First-principles data

gallium(III) arsenide, tantalum interstitial defect, charge state +2, total spin 3/2, approximate point group Td (-43m)
functional: DD-PBE0 on HSE06 geometries
total spin population on the As atoms: 0.86 electrons
total spin population on the Ga atoms: 0.44 electrons
total spin population on the Ta atoms: 1.70 electrons